## ordered W₀.₅Mo₀.₅GeSi [P4mm]
DFT-PBE results
formation energy from the elements: -0.20 eV/atom